Relaxed structures from a DFT study of interstitial H near the interface of orthorhombic Hf0.5Zr0.5O2(100) on amorphous Al2O3

They can include metastable forms and reference structures, such as a clean host or a free molecule. Learned potentials proposed many of the starting structures, and made any amorphous part.

A periodic cell (Al54HHf25O181Zr25, charge +1), relaxed in r2SCAN:
286
Lattice="11.3069 0 0 0.0483 11.343 0 0 0 24.4208" pbc="T T T"
O 6.149 1.64 0.081
O 1.409 3.455 0.149
O 4.74 4.6 0.098
O 3.501 8.232 0.082
O 4.499 10.768 0.065
O 8.607 6.114 0.16
O 5.969 7.33 0.18
O 8.921 2.129 0.417
O 8.108 8.857 0.438
O 10.217 10.166 0.382
O 11.117 6.474 0.517
O 1.864 11.019 0.493
Zr 4.165 6.471 1.029
Zr 6.338 11.214 1.005
Zr 1.922 1.702 1.129
Zr 8.858 4.239 1.135
H 8.266 9.595 1.091
Zr 11.091 8.352 1.223
Hf 1.091 5.1 1.417
Hf 9.906 0.633 1.528
Hf 5.55 3.127 1.45
Hf 7.575 7.173 1.539
Hf 3.251 9.757 1.464
O 3.811 1.855 1.765
O 8.174 10.92 1.915
O 10.653 4.019 2.03
O 5.955 5.966 2.124
O 1.533 8.62 2.066
O 0.432 1.145 2.478
O 7.319 3.407 2.519
O 2.849 5.662 2.503
O 9.535 7.897 2.536
O 5.087 10.258 2.474
O 6.073 1.248 2.689
O 3.895 8.02 2.699
O 1.643 3.417 2.765
O 8.379 5.665 2.803
O 10.548 10.314 2.881
O 0.423 6.344 3.124
O 7.106 8.521 3.102
O 2.65 10.956 3.126
O 9.392 1.775 3.183
O 4.875 3.886 3.236
Zr 4.35 0.671 3.745
Zr 11.155 2.9 3.773
Zr 2.129 7.434 3.785
Zr 8.837 9.648 3.788
Zr 6.587 5.125 3.88
Hf 7.577 1.849 4.078
Hf 3.072 4.1 4.115
Hf 9.905 6.375 4.091
Hf 5.341 8.679 4.095
Hf 0.811 10.899 4.102
O 3.158 2.03 4.621
O 10.002 4.325 4.648
O 5.435 6.625 4.641
O 0.937 8.854 4.639
O 7.711 11.124 4.604
O 0.143 1.281 5.122
O 2.425 5.838 5.128
O 9.213 8.094 5.142
O 4.69 10.411 5.125
O 6.951 3.53 5.173
O 5.804 1.313 5.365
O 1.315 3.56 5.402
O 8.104 5.834 5.382
O 3.568 8.142 5.365
O 10.36 10.364 5.441
O 8.843 2.013 5.822
O 4.362 4.301 5.83
O 11.134 6.562 5.823
O 6.63 8.855 5.798
O 2.082 11.08 5.838
Zr 1.946 1.792 6.418
Zr 8.755 4.086 6.42
Zr 4.231 6.375 6.407
Zr 11.017 8.628 6.429
Zr 6.505 10.913 6.404
Hf 9.982 0.615 6.735
Hf 0.972 5.143 6.737
Hf 7.775 7.419 6.729
Hf 5.495 2.879 6.752
Hf 3.264 9.702 6.751
O 6.086 6.245 7.232
O 3.787 1.711 7.292
O 10.59 3.976 7.3
O 1.552 8.574 7.292
O 8.32 10.812 7.304
O 0.457 1.106 7.742
O 2.747 5.658 7.712
O 7.265 3.407 7.762
O 9.535 7.943 7.785
O 5.056 10.2 7.803
O 6.149 1.151 8.038
O 8.457 5.668 7.995
O 3.912 7.954 7.999
O 10.655 10.199 8.036
O 1.617 3.387 8.06
O 9.4 1.76 8.487
O 4.898 3.967 8.493
O 0.384 6.28 8.46
O 7.164 8.502 8.456
O 2.689 10.801 8.504
Zr 6.628 5.154 9.023
Zr 2.134 7.375 9.022
Zr 4.393 0.577 9.063
Zr 11.112 2.859 9.068
Zr 8.848 9.706 9.096
Hf 0.828 10.812 9.309
Hf 7.606 1.846 9.429
Hf 3.103 3.995 9.381
Hf 9.891 6.383 9.368
Hf 5.388 8.573 9.416
O 5.37 6.529 9.825
O 3.184 1.956 9.944
O 0.93 8.799 9.913
O 10.062 4.354 10.005
O 7.702 11.165 9.97
O 0.186 1.181 10.317
O 2.446 5.72 10.251
O 7.01 3.579 10.362
O 9.3 8.104 10.425
O 4.736 10.324 10.52
O 8.061 5.879 10.556
O 10.3 10.43 10.634
O 5.731 1.344 10.73
O 1.302 3.47 10.74
O 3.524 8.054 10.672
O 6.783 8.885 11.013
O 8.878 2.006 11.177
O 4.357 4.217 11.23
O 11.121 6.593 11.192
O 2.1 10.901 11.201
Zr 1.868 1.542 11.553
Zr 8.615 4.153 11.674
Zr 4.097 6.263 11.652
Zr 11.061 8.747 11.654
Zr 6.513 10.857 11.72
Hf 0.789 5.037 11.918
Hf 7.877 7.411 11.97
Hf 3.39 9.531 12.125
Hf 9.999 0.602 12.184
Hf 5.324 2.73 12.237
O 5.905 6.825 12.348
O 10.441 4.098 12.677
O 8.438 10.668 12.703
O 3.415 1.959 12.78
O 2.35 5.907 12.751
O 1.505 8.522 12.794
O 0.373 1.622 12.956
O 7.083 3.389 12.996
O 8.32 5.701 13.117
O 9.669 8.073 13.125
O 11.108 10.343 13.118
O 6.109 0.917 13.237
O 5.199 9.788 13.197
O 3.811 7.695 13.447
O 7.379 8.254 13.836
O 9.399 1.952 13.932
O 1.349 3.86 13.927
Al 5.624 7.791 13.902
O 2.861 10.435 13.91
Al 10.945 2.955 13.973
O 4.4 3.798 14.136
Al 2.1 7.15 14.058
Al 8.664 9.502 14.079
Al 2.879 2.894 14.2
Al 1.191 9.907 14.196
Al 7.888 2.706 14.393
O 0.298 6.349 14.465
Al 10.168 7.341 14.728
Al 7.672 5.709 14.756
O 5.925 6.071 14.804
Al 6.375 0.329 14.869
Al 4.198 9.933 15.023
Al 4.465 5.167 15.204
O 1.559 8.413 15.293
O 7.763 10.551 15.254
Al 0.941 4.944 15.417
O 2.749 5.812 15.378
O 10.015 9.037 15.394
O 6.945 1.82 15.542
O 8.071 4.117 15.459
O 5.255 8.508 15.503
O 2.333 2.101 15.569
O 10.784 3.843 15.616
O 0.763 10.967 15.632
O 8.909 6.588 15.728
O 5.043 11.301 15.832
Al 1.635 0.893 16.511
O 3.214 9.917 16.54
Al 10.992 9.958 16.573
Al 9.355 3.937 16.7
Al 8.188 10.274 16.943
O 4.437 4.865 16.959
Al 6.094 8.117 17.012
Al 2.174 8.629 16.956
Al 7.29 1.953 17.241
O 1.141 5.234 17.232
O 9.036 2.287 17.338
O 7.836 8.599 17.316
O 6.639 6.428 17.441
O 9.783 10.876 17.419
Al 2.907 5.662 17.467
Al 4.314 10.959 17.514
Al 8.547 6.859 17.605
O 7.237 0.238 17.743
O 0.43 1.37 17.741
O 3.067 7.384 17.78
O 0.678 9.162 17.811
O 2.782 0.641 17.858
Al 5.923 4.834 17.919
O 6.405 3.165 18.038
O 8.946 5.068 18
O 5.327 9.372 17.953
Al 10.078 1.134 18.269
O 10.279 7.148 18.254
Al 0.186 5.861 18.596
O 5.021 0.151 19.086
Al 1.611 1.127 19.149
O 3.085 5.369 19.296
Al 11.279 8.336 19.295
Al 6.915 0.024 19.468
O 1.168 7.02 19.492
O 1.655 2.888 19.708
O 5.797 4.917 19.686
Al 4.988 9.257 19.654
O 10.207 2.14 19.778
O 10.81 4.774 19.797
O 7.894 6.775 19.831
Al 3.016 7.269 19.751
O 8.836 0.172 19.911
O 4.95 7.497 19.915
O 3.19 9.228 19.854
O 0.492 11.203 19.939
Al 8.993 5.139 19.979
O 4.427 2.797 20.246
Al 3.054 3.889 20.212
O 9.745 8.878 20.163
O 6.839 1.555 20.308
Al 6.27 3.282 20.304
O 8.095 3.678 20.285
Al 4.382 1.058 20.439
Al 0.074 3.241 20.4
Al 6.216 6.419 20.371
O 6.484 9.964 20.424
O 2.697 0.589 20.505
Al 8.61 1.966 20.599
Al 10.253 10.563 20.649
Al 1.998 10.283 20.705
O 0.75 8.985 20.945
Al 8.854 7.662 21.211
O 9.248 5.948 21.631
O 2.929 7.226 21.796
O 2.555 4.314 21.923
O 4.947 0.311 21.966
O 0.234 2.797 22.106
Al 6.229 10.328 22.149
O 6.243 3.3 22.175
O 6.103 6.142 22.173
O 7.647 8.545 22.223
O 8.784 2.01 22.358
O 0.441 6.317 22.442
Al 0.289 8.084 22.378
O 5.128 8.926 22.445
O 2.661 10.195 22.411
O 10.26 10.609 22.404
Al 2.116 5.903 22.645
O 9.886 8.017 22.845
Al 3.415 8.625 22.793
Al 1.802 3.018 22.903
Al 6.298 7.715 22.973
Al 3.596 0.172 23.128
Al 5.971 4.674 23.216
Al 10.05 5.979 23.305
O 2.752 1.66 23.397
Al 7.371 2.393 23.403
Al 10.21 2.465 23.38
Al 8.922 9.606 23.366
O 7.383 10.806 23.415
O 10.028 4.205 23.777
O 0.837 8.933 23.787
Al 0.336 10.709 23.793
O 11.194 1.146 24.216
O 7.125 3.943 24.367
O 2.431 5.868 24.373

A periodic cell (Al54HHf25O181Zr25, net moment 1 μB), relaxed in r2SCAN:
286
Lattice="11.3069 0 0 0.0483 11.343 0 0 0 24.4208" pbc="T T T"
O 7.096 3.969 0.042
O 6.193 1.593 0.092
O 3.614 8.182 0.116
O 7.519 8.696 0.122
O 4.483 10.773 0.095
O 1.378 3.406 0.162
O 8.624 6.124 0.16
O 4.679 4.466 0.272
O 10.078 10.084 0.384
O 8.972 2.175 0.495
O 11.128 6.451 0.518
O 1.809 10.987 0.53
Zr 6.421 11.096 0.945
Zr 1.909 1.651 1.142
Zr 8.859 4.254 1.143
Zr 4.14 6.384 1.058
Zr 11.099 8.322 1.231
Hf 1.073 5.066 1.42
Hf 5.542 3.034 1.471
Hf 7.552 7.214 1.51
Hf 3.249 9.732 1.466
Hf 9.871 0.618 1.551
O 3.785 1.809 1.81
O 8.168 10.945 1.968
O 10.647 4.032 2.068
O 1.547 8.591 2.067
O 5.932 6.171 2.228
O 9.443 7.919 2.421
O 0.413 1.134 2.5
O 2.795 5.635 2.532
O 5.089 10.208 2.472
O 7.312 3.407 2.566
O 6.067 1.209 2.71
O 3.865 7.995 2.735
O 1.632 3.392 2.783
O 8.371 5.669 2.796
O 10.576 10.27 2.861
O 0.374 6.396 3.104
O 7.096 8.538 3.113
O 2.644 10.93 3.131
O 9.392 1.756 3.222
O 4.879 3.932 3.233
Zr 4.35 0.637 3.73
Zr 8.805 9.658 3.715
Zr 11.146 2.89 3.785
Zr 2.115 7.426 3.794
Zr 6.592 5.127 3.87
Hf 7.557 1.842 4.082
Hf 3.071 4.083 4.119
Hf 9.882 6.367 4.079
Hf 5.327 8.652 4.092
Hf 0.804 10.895 4.104
O 3.17 2.016 4.629
O 0.94 8.856 4.649
O 7.715 11.114 4.63
O 9.999 4.334 4.663
O 5.438 6.611 4.7
O 0.146 1.276 5.139
O 2.412 5.821 5.138
O 9.216 8.094 5.097
O 4.688 10.387 5.13
O 6.938 3.531 5.198
O 5.8 1.302 5.378
O 1.309 3.549 5.413
O 8.094 5.832 5.386
O 3.554 8.125 5.387
O 10.363 10.369 5.438
O 8.84 2.017 5.839
O 11.126 6.559 5.82
O 6.623 8.846 5.811
O 2.085 11.075 5.845
O 4.341 4.284 5.852
Zr 1.952 1.784 6.416
Zr 8.749 4.083 6.424
Zr 4.228 6.362 6.418
Zr 11.009 8.628 6.41
Zr 6.509 10.901 6.399
Hf 9.982 0.612 6.733
Hf 0.966 5.141 6.734
Hf 7.767 7.419 6.72
Hf 5.498 2.873 6.755
Hf 3.263 9.694 6.75
O 3.79 1.705 7.303
O 10.587 3.975 7.308
O 6.086 6.248 7.257
O 1.542 8.572 7.298
O 8.321 10.812 7.315
O 2.736 5.652 7.727
O 0.458 1.103 7.751
O 7.267 3.405 7.783
O 9.527 7.946 7.773
O 5.054 10.195 7.812
O 6.153 1.148 8.045
O 8.458 5.668 8
O 3.907 7.95 8.012
O 10.655 10.197 8.041
O 1.617 3.383 8.064
O 9.404 1.758 8.496
O 4.9 3.971 8.502
O 0.38 6.283 8.463
O 7.167 8.502 8.464
O 2.689 10.799 8.511
Zr 6.628 5.159 9.029
Zr 2.127 7.381 9.023
Zr 4.394 0.578 9.059
Zr 11.112 2.86 9.068
Zr 8.848 9.71 9.094
Hf 0.827 10.819 9.308
Hf 7.608 1.856 9.43
Hf 3.1 4.006 9.376
Hf 9.889 6.391 9.363
Hf 5.389 8.578 9.416
O 5.369 6.535 9.836
O 3.192 1.964 9.944
O 0.934 8.807 9.922
O 10.063 4.364 10.004
O 7.715 11.175 9.977
O 0.191 1.186 10.328
O 2.441 5.727 10.261
O 7.005 3.584 10.38
O 9.308 8.111 10.43
O 4.745 10.328 10.526
O 8.063 5.89 10.561
O 10.306 10.436 10.642
O 5.738 1.348 10.724
O 1.308 3.476 10.738
O 3.525 8.062 10.679
O 6.794 8.895 11.016
O 8.889 2.02 11.179
O 4.359 4.231 11.232
O 11.125 6.605 11.195
O 2.11 10.91 11.204
Zr 1.885 1.551 11.552
Zr 8.629 4.169 11.675
Zr 4.108 6.275 11.655
Zr 11.069 8.758 11.662
Zr 6.524 10.866 11.716
Hf 0.809 5.054 11.907
Hf 7.891 7.425 11.976
Hf 3.399 9.543 12.126
Hf 10.016 0.618 12.182
Hf 5.347 2.745 12.22
O 5.916 6.844 12.351
O 10.459 4.12 12.672
O 8.451 10.684 12.715
O 3.435 1.976 12.774
O 2.357 5.932 12.753
O 1.514 8.54 12.803
O 0.393 1.638 12.957
O 7.1 3.404 12.99
O 8.332 5.721 13.121
O 9.686 8.092 13.148
O 11.121 10.363 13.127
O 6.122 0.928 13.225
O 5.21 9.802 13.201
O 3.823 7.713 13.452
O 7.394 8.271 13.844
O 9.424 1.976 13.925
O 1.373 3.876 13.922
Al 5.636 7.811 13.903
O 2.873 10.458 13.908
Al 10.97 2.979 13.965
O 4.42 3.822 14.132
Al 2.113 7.171 14.065
Al 8.685 9.519 14.093
Al 2.904 2.912 14.193
Al 1.205 9.928 14.206
Al 7.918 2.738 14.383
O 0.318 6.376 14.481
Al 7.691 5.754 14.766
O 5.94 6.097 14.805
Al 10.19 7.367 14.759
Al 6.407 0.344 14.856
Al 4.221 9.961 15.014
Al 4.484 5.186 15.206
O 1.584 8.437 15.302
O 7.791 10.569 15.274
O 8.097 4.153 15.436
Al 0.972 4.966 15.415
O 2.765 5.829 15.37
O 10.043 9.066 15.418
O 6.986 1.831 15.516
O 5.277 8.537 15.501
O 2.366 2.115 15.565
O 10.81 3.873 15.603
O 0.778 10.992 15.644
O 8.927 6.616 15.752
O 5.069 11.334 15.816
Al 1.666 0.915 16.514
O 3.242 9.947 16.532
Al 11.023 9.979 16.601
Al 9.376 3.998 16.674
O 4.452 4.891 16.958
Al 6.122 8.157 17.007
Al 2.217 8.651 16.96
Al 8.218 10.314 16.971
Al 7.323 1.998 17.21
O 1.171 5.235 17.233
O 9.075 2.336 17.283
O 7.86 8.641 17.338
O 6.648 6.468 17.438
Al 2.928 5.668 17.477
O 9.82 10.915 17.457
Al 4.343 11.01 17.501
O 0.475 1.406 17.75
Al 8.563 6.897 17.688
O 7.301 0.302 17.764
O 3.099 7.391 17.777
O 0.728 9.188 17.825
O 2.792 0.644 17.863
O 6.444 3.227 17.938
Al 5.94 4.868 17.92
O 5.345 9.427 17.932
O 8.988 5.088 18.003
Al 10.119 1.217 18.201
O 10.34 7.165 18.256
Al 0.219 5.861 18.603
O 5.058 0.297 19.017
Al 1.644 1.096 19.178
O 3.109 5.356 19.304
Al 0.046 8.351 19.313
Al 6.893 0.107 19.478
O 1.216 7.01 19.494
Al 4.992 9.239 19.618
O 1.662 2.85 19.742
O 5.858 4.965 19.685
O 7.994 6.834 19.71
O 10.177 2.11 19.771
O 10.851 4.738 19.781
Al 3.055 7.256 19.758
O 3.213 9.217 19.836
O 4.988 7.497 19.885
Al 9.042 5.143 19.964
O 0.524 11.201 19.982
O 8.747 0.168 20.054
O 9.83 8.918 20.139
Al 3.037 3.889 20.243
O 4.437 2.847 20.321
O 8.116 3.707 20.321
Al 6.323 6.489 20.331
O 6.792 1.639 20.363
Al 0.069 3.198 20.413
O 6.415 10.015 20.361
O 2.759 0.56 20.519
Al 4.441 1.092 20.452
Al 6.264 3.389 20.458
Al 8.582 1.975 20.643
Al 10.241 10.609 20.667
Al 2.052 10.255 20.753
O 0.824 8.951 20.979
Al 8.909 7.715 21.151
O 9.323 6.006 21.564
O 3.01 7.198 21.804
O 2.467 4.292 21.927
O 5.005 0.304 21.971
O 0.192 2.742 22.119
O 6.517 6.282 22.068
O 7.751 8.738 22.05
Al 6.329 10.301 22.112
O 6.213 3.519 22.275
H 4.524 5.653 22.301
O 8.719 2.063 22.411
O 0.464 6.356 22.447
Al 0.277 8.115 22.415
O 2.784 10.109 22.422
O 10.296 10.583 22.419
O 5.3 8.894 22.563
Al 2.124 5.902 22.651
Al 3.593 8.568 22.814
Al 1.767 2.973 22.915
O 9.87 7.997 22.904
Al 3.645 0.15 23.113
Al 6.605 7.794 23.129
Al 10.057 6.003 23.294
O 2.726 1.606 23.391
Al 7.266 2.5 23.387
Al 10.168 2.463 23.425
Al 6.005 4.979 23.395
Al 8.853 9.599 23.412
O 7.434 10.884 23.396
O 10.027 4.224 23.77
O 0.819 8.942 23.836
Al 0.251 10.685 23.827
O 11.143 1.102 24.241
O 5.911 6.678 24.321
O 2.412 5.836 24.379

A periodic cell (Al54HHf25O181Zr25, charge +1), relaxed in r2SCAN:
286
Lattice="11.3069 0 0 0.0483 11.343 0 0 0 24.4208" pbc="T T T"
O 7.03 3.921 0.026
O 5.885 6.946 0.013
O 8.563 6.186 0.132
O 3.474 8.222 0.115
O 4.479 10.769 0.127
O 6.276 1.47 0.153
O 1.342 3.472 0.158
O 4.602 4.422 0.236
O 10.108 10.208 0.294
O 8.933 2.163 0.456
O 11.05 6.5 0.497
O 1.85 11.015 0.546
O 7.07 9.132 0.67
Zr 4.095 6.418 1.042
Zr 1.882 1.739 1.166
Zr 8.794 4.279 1.154
Zr 11.058 8.37 1.242
Zr 6.33 11.076 1.227
Hf 1.018 5.123 1.418
Hf 5.521 2.996 1.497
Hf 7.429 7.234 1.481
Hf 3.233 9.745 1.512
Hf 9.892 0.664 1.584
O 3.768 1.798 1.806
O 10.593 4.056 2.05
O 1.515 8.604 2.058
O 8.193 11.076 2.062
O 5.884 6.095 2.197
O 9.388 7.972 2.376
O 0.422 1.154 2.531
O 2.762 5.662 2.516
O 7.299 3.387 2.557
O 5.022 10.23 2.59
O 3.858 7.997 2.724
O 6 1.221 2.796
O 1.602 3.427 2.762
O 8.313 5.705 2.772
O 10.578 10.271 2.82
O 0.33 6.429 3.088
O 9.401 1.806 3.239
O 4.847 3.913 3.217
O 7.067 8.497 3.191
O 2.611 10.918 3.176
Zr 8.798 9.661 3.722
Zr 4.283 0.64 3.841
Zr 11.132 2.919 3.806
Zr 2.092 7.441 3.8
Zr 6.56 5.121 3.877
Hf 7.562 1.821 4.114
Hf 3.045 4.107 4.122
Hf 9.836 6.376 4.076
Hf 0.775 10.908 4.13
Hf 5.302 8.637 4.157
O 3.112 2.045 4.633
O 0.914 8.864 4.648
O 9.963 4.353 4.653
O 5.391 6.591 4.688
O 7.678 11.098 4.654
O 2.381 5.835 5.129
O 9.191 8.098 5.095
O 0.114 1.296 5.158
O 6.914 3.521 5.189
O 4.653 10.388 5.193
O 5.773 1.296 5.414
O 1.28 3.57 5.405
O 8.061 5.834 5.378
O 3.525 8.124 5.393
O 10.329 10.375 5.419
O 8.81 2.01 5.847
O 4.315 4.282 5.841
O 11.094 6.563 5.808
O 6.574 8.832 5.854
O 2.062 11.09 5.856
Zr 1.914 1.804 6.445
Zr 8.719 4.088 6.434
Zr 4.201 6.358 6.436
Zr 10.984 8.628 6.416
Zr 6.485 10.899 6.443
Hf 0.93 5.151 6.74
Hf 7.746 7.413 6.737
Hf 9.959 0.609 6.751
Hf 5.469 2.875 6.771
Hf 3.233 9.696 6.779
O 3.762 1.704 7.303
O 10.56 3.97 7.297
O 6.063 6.236 7.251
O 1.516 8.565 7.296
O 8.304 10.806 7.325
O 2.71 5.649 7.722
O 0.436 1.1 7.763
O 7.245 3.403 7.784
O 9.511 7.941 7.775
O 5.035 10.187 7.844
O 8.436 5.666 7.995
O 3.884 7.947 8.014
O 10.637 10.194 8.034
O 6.128 1.147 8.059
O 1.588 3.384 8.061
O 9.382 1.754 8.496
O 4.875 3.973 8.498
O 0.357 6.279 8.46
O 7.153 8.49 8.473
O 2.667 10.794 8.52
Zr 6.609 5.153 9.038
Zr 2.108 7.376 9.032
Zr 4.376 0.572 9.081
Zr 11.088 2.855 9.079
Zr 8.831 9.701 9.109
Hf 0.803 10.812 9.32
Hf 7.591 1.847 9.446
Hf 3.078 4 9.383
Hf 9.87 6.384 9.371
Hf 5.373 8.576 9.429
O 5.35 6.528 9.829
O 3.167 1.96 9.936
O 0.917 8.8 9.92
O 10.036 4.356 9.993
O 7.7 11.168 9.98
O 0.171 1.183 10.333
O 2.42 5.722 10.26
O 6.975 3.576 10.39
O 9.296 8.103 10.435
O 4.729 10.325 10.538
O 8.045 5.882 10.555
O 10.295 10.425 10.639
O 5.722 1.335 10.731
O 1.289 3.47 10.737
O 3.513 8.057 10.678
O 6.783 8.89 11.013
O 8.873 2.011 11.176
O 4.342 4.226 11.22
O 11.112 6.593 11.193
O 2.095 10.904 11.205
Zr 1.872 1.542 11.556
Zr 8.616 4.163 11.68
Zr 4.101 6.269 11.653
Zr 11.06 8.747 11.668
Zr 6.515 10.859 11.732
Hf 0.805 5.048 11.914
Hf 7.883 7.418 11.978
Hf 3.395 9.538 12.13
Hf 10 0.607 12.188
Hf 5.35 2.752 12.212
O 5.909 6.836 12.341
O 3.442 1.966 12.749
O 10.45 4.104 12.661
O 2.359 5.928 12.749
O 8.447 10.664 12.709
O 1.511 8.533 12.797
O 0.386 1.616 12.96
O 7.098 3.399 12.991
O 8.326 5.713 13.111
O 11.112 10.35 13.126
O 6.149 0.931 13.238
O 9.687 8.074 13.151
O 5.209 9.806 13.203
O 3.822 7.713 13.449
O 7.39 8.264 13.836
O 9.412 1.955 13.915
Al 10.965 2.961 13.948
O 1.379 3.868 13.887
Al 5.637 7.783 13.905
O 2.876 10.448 13.912
O 4.435 3.819 14.104
Al 2.118 7.158 14.063
Al 8.689 9.501 14.091
Al 2.917 2.919 14.156
Al 1.206 9.916 14.193
Al 7.895 2.7 14.38
O 0.33 6.354 14.48
Al 7.694 5.728 14.763
O 5.943 6.076 14.783
Al 10.2 7.346 14.762
Al 6.416 0.325 14.866
Al 4.229 9.936 15.012
Al 4.502 5.162 15.21
O 1.583 8.424 15.291
O 7.81 10.556 15.276
O 8.099 4.122 15.416
Al 0.992 4.937 15.406
O 2.783 5.806 15.37
O 10.047 9.051 15.416
O 6.973 1.815 15.544
O 2.401 2.124 15.53
O 5.285 8.511 15.499
O 10.834 3.837 15.576
O 0.797 10.985 15.633
O 8.937 6.585 15.735
O 5.084 11.297 15.824
Al 1.712 0.912 16.464
O 3.252 9.916 16.537
Al 9.396 3.945 16.625
Al 11.043 9.964 16.58
Al 2.217 8.624 16.947
O 4.48 4.864 16.966
Al 6.154 8.12 16.992
Al 8.252 10.279 16.967
Al 7.329 1.953 17.24
O 9.085 2.293 17.245
O 1.196 5.187 17.23
O 7.884 8.607 17.337
O 6.677 6.42 17.375
Al 2.949 5.643 17.477
O 9.856 10.91 17.452
Al 4.368 10.964 17.502
O 0.532 1.475 17.68
Al 8.573 6.82 17.676
O 7.319 0.247 17.78
O 2.846 0.659 17.817
O 3.075 7.369 17.787
O 0.726 9.154 17.802
Al 5.977 4.845 17.935
O 5.36 9.367 17.936
O 6.455 3.175 18.009
O 9.044 5.003 17.962
Al 10.189 1.228 18.128
O 10.363 7.11 18.19
Al 0.225 5.808 18.586
O 5.066 0.195 19.055
Al 1.698 1.142 19.106
Al 11.312 8.293 19.243
O 3.125 5.353 19.307
Al 6.931 0.004 19.493
O 1.187 6.978 19.516
O 8.064 6.667 19.589
Al 4.986 9.18 19.615
O 10.202 2.039 19.744
O 1.681 2.868 19.743
O 5.973 4.946 19.695
O 10.853 4.71 19.792
Al 3.038 7.236 19.761
O 0.579 11.214 19.816
Al 9.039 5.067 19.924
O 4.956 7.44 19.89
O 3.206 9.212 19.872
O 8.768 0.073 20.1
O 9.765 8.88 20.063
O 6.813 1.549 20.329
O 4.456 2.844 20.307
Al 3.058 3.902 20.256
Al 4.453 1.087 20.435
Al 0.069 3.161 20.391
Al 6.317 3.31 20.388
O 8.167 3.613 20.351
Al 6.328 6.479 20.447
O 6.428 9.925 20.408
O 2.766 0.588 20.476
Al 10.353 10.572 20.528
Al 8.609 1.87 20.647
Al 2.023 10.306 20.677
O 0.729 9.026 20.902
Al 8.81 7.618 21.046
O 9.27 5.951 21.591
O 7.167 7.719 21.643
O 2.858 7.27 21.819
O 2.466 4.351 21.937
O 4.939 0.316 22.004
O 0.2 2.77 22.116
O 5.573 5.853 22.116
Al 6.117 10.284 22.087
O 6.255 3.214 22.259
Al 0.147 8.166 22.321
O 10.567 10.821 22.294
O 8.776 1.925 22.422
O 0.327 6.417 22.458
O 5.04 8.922 22.506
O 2.587 10.252 22.452
Al 2.015 5.954 22.639
O 9.65 8.307 22.626
Al 5.94 7.431 22.804
Al 3.307 8.659 22.839
Al 1.766 3.032 22.921
O 7.575 10.443 23.034
Al 3.599 0.195 23.184
Al 9.253 9.981 23.156
Al 5.777 4.561 23.295
Al 9.978 5.911 23.284
O 2.728 1.679 23.428
Al 10.2 2.451 23.415
Al 7.383 2.382 23.48
O 9.964 4.195 23.777
O 0.724 8.939 23.771
Al 0.447 10.77 23.8
H 7.221 9.347 24.144
O 11.21 1.168 24.285
O 2.356 5.876 24.363
